Simulation summary

Formula	Symmetry	Case	Functional	Result
InRu2Nb	Fm-3m	-	MACE-MPA-0 (machine-learned potential)	V/N 16.2 Å³ per atom
Ga2Na2S3Se	C2	-	DFT-HSE06	V/N 24.0 Å³ per atom
Sc4Ga5Si3	Cm	-	DFT-PBEsol	computed E_gap 0.00 eV
GaPbTlH6	P3m1	-	DFT-PBEsol	directional harmonic mean hole mass ⟨1/mh*⟩⁻¹ 0.832 m_0
GaAl3Mo4Zr4	Amm2	-1.2% biaxial strain in the (001) plane	DFT-r2SCAN	computed E_gap 0.00 eV
AlIrCoTa	Pmmm	on the lattice of TaRuIrAl	DFT-PBEsol	mean density of states in a window of roughly ±0.2 eV centred on EF 0.680 states/eV per atom; mean Fermi speed 3.778 10⁵ m/s; electron spin polarization in an energy window around EF 25.86 %; maximum local spin moment 0.874 μ_B
CdPbSe2	R3m	-	DFT (LDA)	electron effective mass 0.24 m_0
AlIn2ScN4	Amm2	at 10 GPa	DFT-HSE06	computed minimum vertical band gap 2.627 eV